Q: What does ωB97M-V//ωB97X-D3(BJ) give for the gas-phase formation of AlF2I and HF from AlF3 and HI by protonolysis?
A: The Δ_rH(298 K) is 37.6 kJ/mol, the reaction free energy ΔG at 100 °C and 1 bar is 34.5 kJ/mol, the reaction free energy ΔG at 200 °C and 1 bar is 33.7 kJ/mol, the reaction free energy ΔG at 300 °C and 1 bar is 32.8 kJ/mol and the reaction free energy ΔG at 400 °C and 1 bar is 31.8 kJ/mol.

Q: What does r²SCAN+rVV10 give for Ti-alloyed polar Pca2₁ ZrO2 with Ti on 6.25% of cation sites ((001) film at +2% biaxial strain, one quasi-random Zr30Ti2O64 cell, uniform polarization reversal with the polar and spacer layers swapping roles) (remark: not checked against measurements; the path passes a structure below both polar states; probably an upper bound)?
A: The polarization reversal barrier is 6.7 meV per formula unit.

Q: What does B2GP-PLYP-D3(BJ)//ωB97X-D3(BJ) give for dissociative electron attachment to gas-phase HONO producing NO⁻ and OH (parent molecule: nitrous acid) (remark: not checked against measurements)?
A: The thermochemical threshold E_th(0 K) is 1.86 eV.

Q: What does RPBE//r²SCAN+rVV10 give for the reaction PH2* → PH* + H* (decomposition of an adsorbed fragment; the group's H moves to a surface Si atom that is two bonds from its site, and its P atom bonds to a surface Si atom that is two bonds from its site) at the two atoms of one dimer (Si-PH2 and Si-H) on clean Si(001)-(2×1) apart from the reaction site (2.36 nm² cell) (remark: r2SCAN+rVV10 missed its lab check on barriers; a bare dimer is flat rather than buckled in some state; a spin crossing wasn't calculated; its electronic state is in doubt)?
A: The barrier for the reverse reaction is 1.32 eV.

Task: estimate the ωB97M-V/SMD//B3LYP-D4 result for Ta–O hydrolysis (cluster: TaO(OH)2-OTaO(OH)2, model for: Ta2O5, reagent and solvent: water) (3 further explicit waters, in pure water, hydrolysis) (remark: this method missed its lab check; the metal has fewer neighbors than in many solids, so may react far more easily than its film; the metal may hold too few waters; ωB97M-V's barriers on metals are below measured ones; forms with a further bridge, which can be much lower, were left out).
Answer: gas-phase electronic contribution to the activation free energy at 25 °C 85.2 kJ/mol, continuum solvation component of the Gibbs free energy barrier at 25 °C -20.2 kJ/mol, ΔZPE term of the free-energy barrier ΔG‡ at 25 °C -1.4 kJ/mol, thermal enthalpy contribution to ΔG‡ at 25 °C -0.5 kJ/mol and −TΔS‡ at 25 °C -0.6 kJ/mol

Q: What does DFT (r2SCAN) give for a Zn atom (bonded to 5 O; 2.90 Å from the defect) at interstitial H (charge +1; as a hydroxyl; nearest metals Zn at 2.3 Å, Zn at 2.6 Å, Zn at 2.6 Å, Zn at 2.7 Å and Ga at 2.8 Å) in amorphous-phase InGaZnO4 (remark: such values missed their lab check; a learned potential made the glass; the sign means little, as η is near 1)?
A: The zinc-67 quadrupolar coupling C_Q is -16.8 MHz and the electric field gradient asymmetry parameter is 0.91.

Q: What does scalar-relativistic MP2 give for a two-atom system of uncharged Ni and Os in free space (lowest electronic state found, spin-unrestricted) (remark: unlike r2SCAN's)?
A: The excess of α over β electrons at an interatomic distance of 1.5 Å is 0.00.

Task: estimate the DFT-PBEsol result for the band of the Al-N stretch of NH2 bonded to Al (mixed with the rock of NH2 bonded to Al; motion of the slab's own bonds; the higher in wavenumber of 2 such; one mode per cell) at the reacting site before the step N-H* + MoO2Cl2 → N-MoO2Cl* + HCl on AlN(10-10), with one NH2 on each top Al and one H on each top N (0.9 nm² cell) (remark: not checked against measurements; rough, from few k-points).
Answer: integrated IR absorption intensity per cell, summed over both in-plane polarisations 2.8 km/mol

Task: estimate the HSE06 on r²SCAN geometries result for an O atom (bonded to 1 In and 3 Zn; 3.27 Å from the defect) at an O vacancy (charge +2; the missing O was bonded to 1 Ga and 3 Zn; nearest metals Ga at 2.1 Å, Zn at 2.4 Å, Zn at 2.4 Å, Zn at 2.6 Å and Zn at 2.9 Å) in amorphous In-Ga-Zn-O (In:Ga:Zn = 1:3:6) (remark: such values missed their lab check; a learned potential made the glass; includes a lasting rearrangement of the glass).
Answer: C_Q(¹⁷O) 2.08 MHz

Task: estimate the LAK on r²SCAN geometries result for an O atom (bonded to 1 In, 1 Ga and 2 Zn; 2.67 Å from the defect) at an O vacancy (charge +2; the missing O was bonded to 2 In and 1 Ga; nearest metals In at 2.2 Å, Ga at 2.7 Å, Zn at 2.7 Å, In at 2.7 Å and Zn at 3.0 Å) in amorphous In-Ga-Zn-O (In:Ga:Zn = 2:1:1) (remark: such values missed their lab check; a learned potential made the glass).
Answer: C_Q(¹⁷O) -1.49 MHz

Q: What does DFT (r2SCAN) give for carbon at the coincidence-lattice interface of iridium (111) with the nitrogen-terminated (0001) face of WC-type TaN (substituting on the most open Ir site, one solute atom per 1.02 nm², matched at 16:13 surface cells, rotated by 13.9°, TaN strained by 2.7% and 2.7%) (remark: not checked against measurements; an idealized interface, with no sites tried inside the TaN; the solute relaxes over 1 Å off that site)?
A: The E_seg relative to an interstitial site in bulk Ir (negative if bound) is -1.06 eV.

Task: estimate the hybrid DFT (HSE06) result for Se_Si in B20 RuSi (remark: an unsure finite-size correction; spin-orbit coupling matters here, and is left out; a less sure level; this method missed its lab check).
Answer: (2+/1+) defect level above the top of the valence band 0.39 eV and (2+/1+) defect level below the bottom of the conduction band 0.36 eV

Q: What does ωB97M-V//ωB97X-D3(BJ) give for gaseous CH3CO (name: acetyl radical) (remark: not checked against measurements)?
A: The vertical ionisation energy (VIE) is 8.42 eV and the vertical electron detachment energy of the anion is 0.68 eV.

Q: What does PBEsol at r²SCAN's lattice give for Zn on Ga's site next to interstitial H in zinc-blende GaP (F-43m) (charge 0, C3v symmetry, local vibrational mode: the highest of 4, mainly a stretch of P-H)?
A: The harmonic wavenumber for a supercell of 64 lattice sites with single-k-point sampling is 2343 cm^-1.

Q: What does HSE06-D3(BJ)//r²SCAN+rVV10 give for the etch step (*Ge)SiF3 + HF(g) → *GeH + SiF4(g) (HF breaking the last Si-Ge back bond; once the site has reacted with 2 HF) on Si0.5Ge0.5(100)-(2×1), with one H on each dimer atom (at a site where one Si atom starts bonded to F at 1.58, F at 1.59, F at 1.59, Ge at 2.37 Å, 1.22 nm² cell) (remark: not checked against measurements; one random arrangement of the alloy)?
A: The reactant adsorption energy before reaction (negative means binding) is -0.23 eV, the E_rxn, isolated reactants to isolated products is -1.13 eV, the final-state energy before desorption, relative to the separated reactants is -1.44 eV and the energy change on desorption of the gaseous product is 0.31 eV.

Task: estimate the ωB97M-V//ωB97X-D3(BJ) result for gaseous AsHCl2 (name: dichloroarsine).
Answer: vertical ionisation energy (VIE) 10.40 eV

Task: estimate the HISS result for Ti_i in wurtzite GaN (P63mc) (net spin 1 μB at charge +3 and 2 μB at charge +2) (remark: such values missed their lab check).
Answer: ΔE_rel at q = +3, initial geometry q = +2 0.89 eV and ΔE_rel at q = +2, initial geometry q = +3 1.16 eV

Task: estimate the r²SCAN+rVV10 result for Co ad-cluster of 5 atoms on Ru(0001) (lowest heaped or upright form).
Answer: min. d(Co–Co), intracluster 2.26 Å, shortest distance to a surface Ru atom 2.44 Å, total Bader charge of the cluster 0.58 e, net Hirshfeld spin moment of the cluster 10.3 μ_B and adhesion energy of the cluster to the support, without cluster relaxation energy (positive = attractive) 10.80 eV

Task: estimate the r²SCAN ΔSCF on r²SCAN+rVV10 geometries result for a surface O atom (bonded to 3 Ti, and to Ga of the adsorbate; level with the adsorbate-free surface's top heavy atom) beside intact adsorbed GaMe3 on O-terminated TiN(111) (1 ML of O on the sites of the next N layer, with H on one third of the O atoms) (coverage 1.08 per nm²) (remark: its lab check passed, but had no case like this; an idealized termination).
Answer: oxygen 1s electron binding energy below the Fermi level after calibration against a single experimental peak 530.59 eV

Q: What does optB88-vdW//PBE0-D3(BJ) give for the gas-phase reaction Al(CH3)Cl2 → Al(CH3)Cl + Cl (remark: not checked against measurements)?
A: The Δ_rH(298 K) is 474.3 kJ/mol.

Task: estimate the HSE06 on r²SCAN geometries result for an O atom (bonded to 1 In and 2 Zn; 3.46 Å from the defect) at an O vacancy (charge 0; the missing O was bonded to 1 Ga and 2 Zn; nearest metals Ga at 1.6 Å, Zn at 1.7 Å, Zn at 1.7 Å, Zn at 3.0 Å and Zn at 3.2 Å) in amorphous In-Ga-Zn-O (In:Ga:Zn = 5:1:3) (remark: such values missed their lab check; a learned potential made the glass).
Answer: C_Q(¹⁷O) -2.06 MHz

Q: What does HISS + transition-state theory with r²SCAN prefactors give for oxygen vacancy (V_O) in amorphous indium zinc oxide with In:Zn = 1:1 (162-atom sample no. 5) (remark: a learned potential made the glass; not checked against measurements; the highest saddle's energy is only estimated; corrected for the glass's own relaxation)?
A: The E_a from an Arrhenius fit of the defect diffusivity over 100–400 °C, charge state +2 is 1.26 eV and the log10 of the frequency factor D_0 for diffusion in cm²/s, charge +2, 100–400 °C is -2.2.

Task: estimate the ωB97X-D3(BJ) result for gaseous NbOF2 (name: difluorooxoniobium).
Answer: d(Nb–O) 1.684 Å, central atom–ligand distance d(Nb–F) 1.884 Å, ∠F–Nb–F 126 deg and F-Nb-O bond angle 115 deg

Q: What does optB88-vdW//r²SCAN+rVV10 give for the reaction [C5H7O2]* + MoO2Cl2 → Cl* + [C5H7O2]MoO2Cl* at a full inhibitor layer of acetylacetone (enol) (bound by Hacac → C5H7O2* + ½ H2; 2.7 per nm²) on bare cobalt(0001) (1.47 nm² cell) (remark: not checked against measurements; a structure isn't fully relaxed; from a constrained structure, not a true saddle)?
A: The ΔE‡ relative to the separated reactants is -0.18 eV.